formula	space group	case	functional	remark	result
an O vacancy with added H near the interface of SiO2 on the polar faces of GaN	-	0.7 Å into the amorphous SiO2 from interface 1, the Ga face, (0001), of GaN against SiO2	DFT-r2SCAN	one site in one model; not checked against measurements	passivation reaction energy relative to H₂ molecules, with the Fermi level at GaN midgap (negative if exothermic) -1.19 eV
polar Pca2₁ phase of Hf₀.₅Zr₀.₅O₂ with 6.25 cat.% Sc and compensating vacancies on 1.56% of O sites	-	fully relaxed, one Hf₁₅Zr₁₅Sc₂O₆₃ special quasirandom structure (SQS), single-domain, x_1 along the long axis and x_3 along P, with P referenced to fluorite	DFT-HSE06	not checked against measurements	33 component of the piezoelectric stress tensor e -1.15 C m⁻²; 31 component of the piezoelectric stress tensor e -1.64 C m⁻²; 32 component of the piezoelectric stress tensor e -1.44 C m⁻²; 15 component of the piezoelectric stress tensor e -0.27 C m⁻²; 24 component of the piezoelectric stress tensor e 0.57 C m⁻²
Mo(CH2CHCH2)Cp(CO)2 adsorbed on Mo(110) precovered with 2.9 CH2CHCH2 per nm²	-	1.75 nm² cell	RPBE//rev-vdW-DF2	the same calculation in rev-vdW-DF2 missed its lab check on clean surfaces; the layer rearranges into a higher form than its reference, and a lower one may exist; an adsorbed state may be short-lived; the search may have missed a lower arrangement of the layer	adsorption energy (negative values indicate binding) 0.99 eV
gas-phase dissociative electron attachment e⁻ + Si(NMe2)2(OH) → Si(NMe2)2 + OH⁻	-	-	B2GP-PLYP-D3(BJ)//ωB97X-D3(BJ)	not checked against measurements	thermodynamic threshold energy at 0 K 1.72 eV
diamond cubic Si	Fd-3m, cubic	Alᵢ defect, total spin moment of 1 μB in the +2 charge state and 0 μB in the +1 charge state	DD-r²SCAN	such barriers missed their lab check, and real ones can be far lower	classical h⁺ capture barrier (CCD curve crossing, q_initial = +1) 0.80 eV; ΔEb for h⁺ capture (Marcus), initial charge state +1 0.92 eV
bare amorphous InGaZnO4	-	etch step *Zn + *OH + HCl(g) → *Zn-Cl + H2O(g) (HCl turning OH into H2O, with its Cl going to Zn; once the site has reacted with 1 HCl), 1.16 nm² cell	RPBE//r²SCAN+rVV10	not checked against measurements; one patch of a glass that a learned potential made	energy change of reaction, separated reactants to products after desorption 0.34 eV
wurtzite Al0.75Sc0.25N with Ca on 12.5% of the cation sites and compensating vacancies on 4.17% of the N sites	-	stress-free, one quasi-random Al30Sc12Ca6N46 cell	r²SCAN+rVV10	-	effective CN of N 3.5; average bond length of N 1.946 Å
zinc-blende ZnSe	F-43m, cubic	Tiᵢ defect	DFT-r2SCAN	the spin is unsure; a lower state may be missing	number of unpaired spins in charge state +4 0.0; number of unpaired spins in charge state +3 1; number of unpaired spins in charge state +2 2; number of unpaired spins in charge state +1 3; Ti site-projected magnetic moment inside the PAW augmentation sphere, defect charge +3 0.88 μB; Ti site-projected magnetic moment inside the PAW augmentation sphere, defect charge +2 1.54 μB
F⁻-induced Si–C bond scission in SiF₃–CH₃ (low-k SiCOH cluster model) in aqueous solution	-	1 further explicit water, etchant at 1 mol/L, associative path	ωB97M-V/SMD//B3LYP-D4	this method missed its lab check; with so few waters the separated reactants lie too high, so the etchant seems too reactive	effective activation Gibbs energy at 25 °C (maximum rise above the lowest preceding minimum, reactants included) 130.7 kJ/mol; log10 of the per-bond transition state theory rate in s⁻¹ at 25 °C in 1 M etchant -10.1; base-10 logarithm of the second-order rate constant per bond in L/(mol·s) from the Eyring equation at 25 °C and infinite dilution -1.9
Au	Fm-3m, cubic	freestanding 1.43-nm-thick (111)-oriented thin film, d = 6 ML, current parallel to [10-1], T = 300 K	PBEsol on rescaled r²SCAN geometries	not checked against measurements	width-normalised Sharvin conductance GSh/W 17.1 G₀/nm; ballistic Landauer conductance per cross-sectional area G/A 0.939 ×10¹⁵ S/m²; area-normalized ballistic conductance relative to bulk 1.02; conductivity ratio σ/σ_bulk assuming equal, constant relaxation times 0.973
iridium adatom on a (010)-oriented, Ir/Si-terminated surface of MnP-structure IrSi	-	surface reconstruction not considered	DFT-PBEsol	not checked against measurements; the perfect crystal would probably distort at 0 K; this ideal face wouldn't be stable in equilibrium; the crystal distorts easily, so it may depend on the cell; may not be converged with the cell's size	effective formation energy for the stoichiometric composition of the bulk at 300 °C, relative to that bulk 0.08 eV
aqueous Ge(OH)₃-SiH₃ + OH⁻ reaction (Ge–Si cleavage, SiGe cluster model)	-	microsolvated by 3 extra waters, 1 mol/L etchant, associative route	ωB97M-V/SMD//B3LYP-D4	this method missed its lab check; ωB97M-V's barriers for Ge and SiGe are far above those from measured etch rates	effective activation Gibbs energy at 25 °C (maximum rise above the lowest preceding minimum, reactants included) 80.9 kJ/mol; log10 of the per-bond transition state theory rate in s⁻¹ at 25 °C in 1 M etchant -1.4; base-10 logarithm of the second-order rate constant per bond in L/(mol·s) from the Eyring equation at 25 °C and infinite dilution -1.4